First-principles data

| Crystal | Space group | Case | Functional | Result |
|---|---|---|---|---|
| Co2 La1 Zn5 | Immm | - | DFT (PBEsol) | lowest ω_opt(Γ) (< 0 if imaginary) 73.78 cm⁻¹ |
| tungsten dinitride | Fd-3m | W-site Mo, 1 out of 8 | HSE06 hybrid DFT | computed widest gap in the density of states around E_F 1.321 eV; computed ε(lowest unoccupied) − ε(highest occupied) 1.321 eV |
| C1 I2 Y2 | R-3m | 2D form, 2 monolayers | r2SCAN+D3(BJ) | cleavage energy 0.28 J/m2 |
| CaHe2ZrF6 | Fm-3m | (110) surface, 6.0 Å film | r2SCAN meta-GGA | CBM depth below vacuum 2.04 eV |